amorphous InGaZnO4 of low density (4.75 g/cm³), metal atom (of those within 4 Å) whose 1s level changes most at interstitial H (charge +1) | LAK ΔSCF on r²SCAN geometries (remark: not checked against measurements; a learned potential made the glass; without the cell's charged background, about 0.2 eV higher per unit of positive charge; some sites include a lasting rearrangement of the glass) | Ga 2p XPS binding-energy shift from the element's average in the defect-free film (mean over 10 Ga-occupied sites): 0.29 eV | min. ΔBE(Ga 2p) (10 Ga sites, vs. mean Ga BE of the defect-free film): -0.34 eV | Ga 2p binding energy minus its mean over Ga atoms in the defect-free film, highest of 10 sites where the atom in question is Ga: 1.01 eV | In 3d XPS binding-energy shift from the element's average in the defect-free film (mean over 11 In-occupied sites): 0.38 eV | min. ΔBE(In 3d) (11 In sites, vs. mean In BE of the defect-free film): 0.03 eV | In 3d binding energy minus its mean over In atoms in the defect-free film, highest of 11 sites where the atom in question is In: 0.75 eV
F/RuSi(110) with mixed Ru/Si termination (CsCl-type), 0.97 nm² cell | rev-vdW-DF2 (remark: not checked against measurements; the surface itself rearranges; at best metastable in rev-vdW-DF2) | E_f per adsorbate at 10.3 nm⁻² (average, referenced to F2(g)): -3.33 eV
β-Si3N4(0001) passivated by 6.0 NH2 and 6.0 NH per nm², etch step (*N)2(*NH)Si(OH) + HCOOH(g) → (*N)2Si(OCHO)(OH)···*NH2 (HCOOH adding across the Si-N back bond (to *NH)), 1.50 nm² cell | rev-vdW-DF2//r²SCAN+rVV10 (remark: not checked against measurements) | adsorption energy of the reactant in the initial state, negative when bound: -0.74 eV
silylated SiO2 (α-cristobalite, (101) face) with 2.4 –OSi(CH₃)₃ and 2.4 residual OH per nm², O atom (in O2; bonded to O, and to Si of the surface) of reacted O2 (turned into CH3O2 (with CH3 from the slab, on Si)), coverage 0.61 per nm² | r²SCAN ΔSCF on r²SCAN+rVV10 geometries (remark: not checked against measurements; one of several forms of this termination; other products may be lower) | initial-state term of ΔE_B(O 1s) relative to O attached to 2 H in H2O gas: 1.08 eV